Within DFT (r2SCAN), Laves phase Bi$_2$Cs is found to have an average volume per atom of 39.0 Å^3/atom.